Simulation summary

At the r2SCAN meta-GGA level, TlSiP (R3m) shows a lowest optical phonon at the zone centre (negative if imaginary) of 31.23 cm⁻¹.
According to DFT-LDA, Lu3ZrO (Pm-3m) has a lowest optical phonon at the zone centre (negative if imaginary) of 105.5 cm⁻¹.
At the SevenNet-0 (machine-learned potential) level, Hf2SiGeO8 (I-4m2) shows a lowest optical phonon at the zone centre (negative if imaginary) of 109.7 cm⁻¹.
According to SevenNet-0+D3(BJ) (machine-learned potential), YCuS2 (P3m1) has a lowest optical phonon at the zone centre (negative if imaginary) of 89.90 cm⁻¹.
At the DFT (PBEsol) level, Ag2La3In (P4/mmm) shows a lowest optical phonon at the zone centre (negative if imaginary) of 48.14 cm⁻¹.
According to HSE06 hybrid DFT, K2TlVSe4 (I-42m) (-2% uniaxial strain along [001]) has a lowest optical phonon at the zone centre (negative if imaginary) of 40.40 cm⁻¹.
At the PET-OMAD-S (machine-learned potential) level, Hg3SeTe2 (I-4m2) (uniaxially strained by -1.5% along [100]) shows a lowest optical phonon at the zone centre (negative if imaginary) of 12.65 cm⁻¹.
According to DFT (PBEsol), ilmenite-type calcium stannate (+1% (0001) biaxial strain) has a lowest optical phonon at the zone centre (negative if imaginary) of 150.5 cm⁻¹, a mean electronic relative permittivity of 3.965, a long-wavelength refractive index (mean over directions) of 1.991 and a birefringence (extraordinary less ordinary index) of -0.110.
At the DFT (PBEsol) level, CaAgGeSi2 (I4mm) shows a lowest optical phonon at the zone centre (negative if imaginary) of 60.40 cm⁻¹.
According to DFT (PBEsol), Zn4RhNi (I4/mmm) has a lowest optical phonon at the zone centre (negative if imaginary) of 51.97 cm⁻¹, a resistivity from phonons at 300 K (in the basal plane) of 6.858 μΩ cm, a resistivity from phonons at 300 K (along c) of 14.34 μΩ cm, an electron-phonon coupling constant λ of 0.280 and an electrons' mean free path at 300 K of 14.15 nm.
According to SevenNet-l3i5 (machine-learned potential), Ti3Ge2Si4 (C222) has a lowest optical phonon at the zone centre (negative if imaginary) of 94.77 cm⁻¹.
According to HSE06 hybrid DFT, InAl3P2Sb2 (Cm) (+1% biaxial strain in the (001) plane) has a lowest optical phonon at the zone centre (negative if imaginary) of 58.02 cm⁻¹.